Compound	Symmetry	System	Theory	Remark	Cu–Ge bond-stretching stiffness for each of the 6 Ge atoms closest to Cu [eV/Å²]
diamond-cubic Ge	Fd-3m	interstitial Cu, charge +1	r2SCAN meta-GGA	rough, as an atom is too loosely held to be harmonic	3.3